{"compound": "monoclinic AuCo7In4", "space_group": "P2/m", "method": "r²SCAN", "lattice parameter a [Å]": 5.345, "unit-cell edge length b [Å]": 4.292, "c lattice constant [Å]": 7.518}
{"compound": "rhombohedral ordered Mg0.2Zn0.8S", "space_group": "R3m", "method": "LDA", "lattice parameter a [Å]": 3.786, "c lattice constant [Å]": 46.57, "ρ_calc [g cm⁻³]": 3.844, "average distance from each atom to its closest neighbor [Å]": 2.305, "smallest interatomic separation [Å]": 2.295}
{"compound": "Na3CaLuSe4", "space_group": "P-43m", "system": "neutral Na-on-Lu antisite, 36-atom cell, from the pure elements", "method": "r²SCAN", "remark": "doubtful: it includes the strain energy of another functional's geometry", "formation energy E_f [eV]": 4.95}
{"compound": "ZrGe2SiO8", "space_group": "Cmmm", "system": "(010) surface, 9.6 Å film", "method": "PBEsol", "electron affinity χ [eV]": 5.23}